crystal & space group & case & functional & result \\
\hline
pyrite-type MgO$_{2}$ & - & - & LDA & volume 9.1 Å³ per atom \\
trigonal InSbSn & P3m1 & uniaxial strain ε = -1.5% along [0001] & HSE06 & near-Fermi-level density of states (DOS, window half-width ≈ 0.2 eV) 0.312 states/eV per atom \\
trigonal F$_{2}$LiMn$_{3}$S$_{4}$ & P$\bar{3}$m1 & - & HSE06 & near-Fermi-level density of states (DOS, window half-width ≈ 0.2 eV) 0.135 states/eV per atom; degree of spin polarisation around E$_{F}$ 100 %; maximum spin magnetic moment on a single atom 4.289 Bohr magnetons \\
monoclinic BeSTeZn & Cm & - & PBEsol & volume 20.3 Å³ per atom \\